First-principles data

- MgSc4PtCu2 (R-3m): GGA-PBEsol formation energy -0.45 eV atom⁻¹
- ReWS3Se (#8), 2D sheet, 1L nanosheet: r2SCAN+D3(BJ) formation energy -0.53 eV atom⁻¹
- GeS2 (#43): HSE06 hybrid DFT (remark: doubtful: it relaxed to a cell whose proportions differ from the given one's by over 8%) formation energy -0.41 eV atom⁻¹ [experiment: GeS2 (phase not stated): formation enthalpy -0.4332 eV/atom (298 K)]
- Bi4GaAl3S8 (#2): r2SCAN meta-GGA (remark: doubtful: it includes the strain energy of another functional's geometry) formation energy -0.79 eV atom⁻¹
- Mg2YIn3 (Cmmm): MS0 (remark: doubtful: it includes the strain energy of another functional's geometry) formation energy -0.39 eV atom⁻¹
- Ge2Si (#5): WC (remark: doubtful: it includes the strain energy of another functional's geometry) formation energy 0.14 eV atom⁻¹
- SnY4Te4 (#12): r2SCAN meta-GGA formation energy -1.54 eV atom⁻¹
- In4NiCoSc6 (#139): GGA-PBEsol formation energy -0.48 eV atom⁻¹
- TiLu2MgO6 (#148): MACE-MPA-0 (machine-learned potential) formation energy -3.40 eV atom⁻¹
- Ta5Sb4 (I4/m): r2SCAN meta-GGA formation energy -0.20 eV atom⁻¹
- Zr2IClBr4 (#38): vdW-DF2 formation energy -1.76 eV atom⁻¹
- Ni4WNb3Ge4 (#6): HSE06 hybrid DFT formation energy -0.46 eV atom⁻¹